Compound & Space group & Method & Fermi-level DOS projected onto Ti 3d orbitals (per eV per Ti atom) & Fermi-level DOS projected onto In 5s orbitals (per eV per In atom) & Fermi-level DOS projected onto In 5p orbitals (per eV per In atom) \\
\hline
InTi$_4$ & Immm & DFT-r2SCAN & 0.71 & 0.014 & 0.18 \\